Compound & Case & Theory & Remark & Shortest bond length Al-Al [Å] & Longest bond length Al-Al [Å] & Bond length Al-Ga (to the adsorbate) [Å] \\
\hline
bare (111)-oriented aluminum surface & surface Al atom (bonded to 9 Al, and to Ga of the adsorbate; 0.1 Å above the adsorbate-free surface's top heavy atom; one of 2 alike) beside reacted GaMe3 (split into C2H6Ga (on Al) and CH3 (on Al)), θ = 0.91 nm⁻² & r²SCAN+rVV10 & other products may be lower & 2.78 & 2.91 & 2.66 \\